r2SCAN meta-GGA gives a pair made of substitutional N on the O site and substitutional Nb on the Zr site in baddeleyite (ZrO2) (0 charge state, on the oxygen site with 4 zirconium neighbors between 2.15 and 2.27 Å) a net Bader charge of one oxygen atom located 2.2 Å from the center of the defect, for the lower-valued of 2 kinds of site there of -1.33 e, a q_Bader(O) for one atom 2.2 Å from the defect center (higher of 2 distinct values at this distance) of -1.25 e, an O Bader charge (one atom, 2.3 Å from the defect center) of -1.33 e, an O Bader charge (one atom, 2.6 Å from the defect center) of -1.25 e, a Zr Bader charge (one atom, 2.7 Å from the defect center) of 2.62 e and an O Bader charge (one atom, 2.7 Å from the defect center) of -1.32 e.
r2SCAN ΔSCF predicts that a Zn atom (neighbours O at 2.04, 2.04, 2.04 and 2.39 Å; H at 1.64 Å; nearest metal Ga at 2.92 Å; 1.64 Å from the defect) at an O vacancy holding one H (charge -1; as H on metal; the missing O was bonded to 1 In, 1 Ga and 1 Zn; nearest metals Ga at 1.6 Å, Zn at 1.7 Å, In at 2.5 Å, Zn at 3.2 Å and Ga at 3.2 Å) in amorphous In-Ga-Zn oxide (In:Ga:Zn = 1:2:1) (remark: not checked against measurements; a learned potential made the glass; metals trap two of the electrons, and in HSE06 such forms are almost never as stable as charge +1; without the cell's charged background, about 0.2 eV higher per unit of positive charge) has a Zn 2p core-level binding energy shift relative to the Zn average in the defect-free film of 0.14 eV.
HSE06 on r2SCAN geometries predicts that an O atom (bonded to 3 In at 2.05 to 2.14 Å) in amorphous In-Ga-Zn oxide (In:Ga:Zn = 4:1:1) (defect-free, quenched sample 5) (remark: such values missed their lab check; a learned potential made the glass) has a C_Q(¹⁷O) of 3.19 MHz.
HISS predicts that an O vacancy with 2 N in place of 2 O beside it near the interface of amorphous SiO2 on β-Ga2O3(-201) (at a depth of 1.0 Å inside the β-Ga2O3, measured from interface 1) (remark: one site in one model; one charge is only metastable; the defect moves or rebonds away from this site; includes a wider rearrangement of the stack; the same calculation in HSE06 missed its lab check) has an ε(0/-1) − E_VBM(β-Ga2O3) of 6.78 eV and an ε(0/-2) − E_VBM(β-Ga2O3) of 5.79 eV.
RPBE//rev-vdW-DF2 gives H elimination from cyclo[CH2CH2CH2CH2CH2]* to cyclo[CH2CH2CH2CH2CH]* + H* on HfSi(210) with Si termination (axes b < c < a) a transition-state energy relative to the adsorbed reactant of 1.39 eV and an apparent activation barrier, referenced to the gas-phase reactant of 1.46 eV.
r2SCAN+rVV10 predicts that hexagonal 4H-SiC(11-20), initially bare, with Br adsorbed at 3.7 per nm² (lateral cell area of 1.07 nm²) (remark: from a provisional projection) has a ⟨ICOHP⟩ of Br–Si bonds, added Br bound to 1 Si of -6.64 eV and an ICOBI-derived mean bond order of Br–Si bonds formed by added Br having 1 Si in the first coordination shell of 0.89.
r2SCAN on r2SCAN+rVV10 geometries predicts that reacted WCl5 (split into Cl4W (on Mo and O) and Cl (on Mo)) on Mo(110)-(2×1)-O (θ = 1/2, 3-fold hollow sites) (adsorbed at a surface density of 0.89 × 10¹⁴ per cm²) (remark: other products may be lower) has a post-adsorption work function φ of 5.46 eV.
r2SCAN meta-GGA gives near-interfacial V_O in an amorphous La2O3/SiO2 bilayer, both layers amorphous (3.3 Å from interface 2 in a-SiO2, coordinated by 2 Si, EF at the a-La2O3 VBM, chemical potential referenced to O2 molecules) (remark: one site in one model; not checked against measurements) an E^f (q = +1) of 5.20 eV and an E^f (q = 0) of 5.22 eV.
dielectric-dependent r2SCAN hybrid on r2SCAN geometries gives interstitial Li at the perfect screw dislocation in GaAs (F-43m) (Burgers vector 1/2⟨110⟩, line along ⟨110⟩, core structure: glide set, reconstructed with a double period, one defect per 16.0 Å of line) (remark: the same calculation in r2SCAN missed its lab check in Si) a binding energy to the dislocation (positive = attractive) for a mid-gap Fermi level, charge state 0 at the core and +1 in the bulk of 0.69 eV.
r2SCAN+rVV10 predicts that the band of the rock of CH3 bonded to C (mixed with the rock of CH2 bonded to C and O; the 3rd highest in wavenumber of 3 such; 3 modes per cell) at the reacting site after the step O-H* + Hf(OEt)4 → O-Hf(OEt)3* + EtOH on OH-terminated α-cristobalite SiO2(101) with 4.9 single Si-OH groups per nm² (lateral cell size 1.6 nm²) (remark: not checked against measurements; the product may have lower forms) has an infrared band strength per cell for out-of-plane polarisation of 0.5 km/mol.
HISS gives substitutional B on the Mg site in periclase (MgO) (overall spin moment 1 μB when the defect charge is 0, 0 μB when it is -1) (remark: this method missed its lab check) a charge-state transition level (-/0) referenced to the VBM of 7.02 eV and a charge-state transition level (-/0) under the CBM of 0.79 eV.
r2SCAN+rVV10 gives one K atom on free-standing monolayer 1H-MoTe2 with one Mo vacancy (where it lands) (remark: this method missed its lab check) an atom-to-midplane distance of the sheet of 4.40 Å.